Calculated properties

At the HSE06 hybrid DFT level, tetragonal KAlPo2 (I4/mcm, no. 140) shows a calculated Eg^dir of 2.02 eV.
At the r2SCAN meta-GGA level, Li2SnTeO6 (Pnn2) shows an effective hole mass mh* along the direction of largest mass of 9.00 m0, an energy separation to the next band at the valence band maximum of 0.23 eV, a closest approach in energy of the next band to the lowest conduction band in the vicinity of the CBM of 1.59 eV, a smallest energy separation to the next band among states near the valence band maximum of 0.10 eV, an energy of the lowest opposite-spin conduction state above the conduction band minimum of 0.00 eV and a depth of the highest opposite-spin valence state below the valence band maximum of 0.00 eV.
According to r2SCAN meta-GGA, rhombohedral PbMgS2 (lead magnesium sulfide) (R-3m, no. 166) has a lowest optic-mode frequency ω_opt,min of 76 1/cm, a lowest polar transverse optical phonon frequency ωTO of 76 1/cm and a negative-permittivity bandwidth in the 30–330 cm⁻¹ range of 91 1/cm.
At the r2SCAN meta-GGA level, orthorhombic Ca2HfTe4 (calcium hafnium telluride) (Cmmm, no. 65) shows a Fröhlich electron–LO-phonon coupling constant α for the conduction band of 1.63, an Eb of the large electron polaron of 33.7 meV, a large-polaron mass m_pol (electrons) of 0.619 m0, a Fröhlich αh of 1.35, a Fröhlich polaron binding energy for holes of 27.7 meV and a m_pol* (large hole polaron) of 0.409 m0.
At the DFT (PBEsol) level, trigonal YSb2O6 (P-31m, no. 162) shows a ΔEf of -2.0 eV/atom.
At the r2SCAN+rVV10, from the optical spectrum level, trigonal LuSiI (P-3m1, no. 164) shows a ħω_p (Drude) of 4.08 eV.
According to r2SCAN meta-GGA, tetragonal YRuGe (yttrium ruthenium germanide) (P4/nmm, no. 129) has a calculated electronic band gap of 0.0 eV.
At the r2SCAN+rVV10 level, trigonal LiNbO3 shows a mass per unit volume of 4.70 g cm⁻³, an energy above the convex hull of competing phases of -26 meV atom⁻¹ and a cohesive energy of 6.22 eV/atom. In the lab, LiNbO3 (R3c) shows a density of 4.64 g/cm³ (trigonal, X-ray density).